Computed values

formula, symmetry, system, functional, result
hafnium trisulphide, #11, +3.6% shear strain between [100] and [010], rVV10, E(ε) − E(0) 2.850 meV/atom; shearing stress 1.210 GPa
Al1 Pd5, #12, -, HISS, N(E) within ~0.2 eV of E_F 0.345 states/eV per atom